First-principles data

Crystal  Symmetry  System  Theory  H₂O adsorption energy ΔE_ads in the molecular state from r2SCAN [eV]
ordered TiGe₀.₅Si₁.₅  Pmma  (001)-oriented surface  r2SCAN  -0.25
ZrBr₃  P6₃/mcm  (101̄0)-oriented surface  r2SCAN  -0.12